Formula, Case, Functional, Remark, Stable charge state q for all Fermi levels in the gap of the MoS2 monolayer [e]
an O dangling bond (backed by one Si) with F in place of the O near the interface of amorphous SiO2 on monolayer MoS2, 1.5 Å into the amorphous SiO2 from interface 1, HSE06+D3(BJ), one site in one model; shallow levels aren't counted, 0.00